Simulation summary

harmonic transition-state theory on optB88-vdW//rev-vdW-DF2 predicts that the elementary step N2H4* → NH2NH* + H* on NH-covered Mo(110) with 7.1 preadsorbed NH per nm² (1.12 nm² cell) (remark: the same calculation in rev-vdW-DF2 missed its lab check on clean surfaces' barriers; the layer rearranges into a lower form than its reference; the layer has a lower arrangement that the search missed; the layer rearranges into a higher form than its reference, and a lower one may exist; the search may have missed a lower arrangement of the layer) has a base-10 logarithm of the per-site reverse rate constant in s⁻¹ at 300 °C and unit coverages of -2.5.